Crystal, Symmetry, Theory, Coulomb parameter μ
Y2MgCu2, "P4/mbm, no. 127", a calculation of the electrons' pair interaction (RPA screening on LDA's bands), 0.41
TiV2N, "P4/nmm, no. 129", a calculation of the electrons' pair interaction (RPA screening on LDA's bands), 0.30